{"formula": "InBSb2", "sg": "P-4m2", "xc": "DFT (PBEsol)", "lowest ω_opt(Γ) (< 0 if imaginary) [cm⁻¹]": 38.50}
{"formula": "AlZnAsS", "sg": "R3m, no. 160", "case": "(10-10) in-plane biaxial strain of +2%", "xc": "DFT (r2SCAN)", "low-frequency dielectric constant": 10.2}
{"formula": "Cd3ZnTe4", "sg": "Amm2", "case": "-1.5% uniaxial strain along [100]", "xc": "bond-order (force field)", "V/N [Å³/atom]": 32.1}
{"formula": "ordered In0.6Al0.4P", "sg": "I-4m2, no. 119", "xc": "PET-OMat-S (machine-learned potential)", "V/N [Å³/atom]": 24.0}
{"formula": "ε-Fe2N-type divanadium carbide", "xc": "PET-OMAD-S (machine-learned potential)", "C44 [GPa]": 127.9, "Poisson's ratio (Voigt–Reuss–Hill average)": 0.289, "isotropic aggregate V_P [km/s]": 8.037, "transverse wave speed c_T in a polycrystalline solid [km/s]": 4.375, "Θ_D (elastic) [K]": 661.0, "experimental value": "V2C (phase not stated): Debye temperature = 490 K (calorimetric, low-temperature specific heat)"}
{"formula": "TaNiCo4", "sg": "F-43m", "xc": "DFT-LDA", "calculated band gap [eV]": 0.00}
{"formula": "Pb3S2Se", "sg": "P-3m1", "xc": "DFT (PBEsol)", "bulk modulus B [GPa]": 58}
{"formula": "rock-salt CaSe", "sg": "Fm-3m", "xc": "DFT (r2SCAN)", "V/N [Å³/atom]": 26.2}
{"formula": "Al2BPAs2", "sg": "P3m1, no. 156", "xc": "DFT (PBEsol)", "lowest ω_opt(Γ) (< 0 if imaginary) [cm⁻¹]": 60.68, "isotropic average of the lattice thermal conductivity tensor at room temperature [W/mK]": 12.51, "in-plane (⊥ c) lattice thermal conductivity at room temperature [W/mK]": 12.03, "κ_L,c(300 K) [W/mK]": 13.45, "mean κ_lat of the monoisotopic crystal at room temperature [W/mK]": 12.52}
{"formula": "GaAuPdCa", "sg": "R3m, no. 160", "xc": "DFT (r2SCAN)", "V/N [Å³/atom]": 20.8}
{"formula": "cobalt monosilicide", "sg": "P2_1/c, no. 14", "xc": "PBEsol+DMFT", "largest persistent d-electron local moment in the paramagnet [μ_B]": 0.000, "max. instantaneous d moment [μ_B]": 1.315, "mass enhancement m*/m": 1.227}
{"formula": "Sn2InFe3", "sg": "P6/mmm, no. 191", "xc": "rev-vdW-DF2", "remark": "not the ground state", "ΔE_f [eV per atom]": 0.00}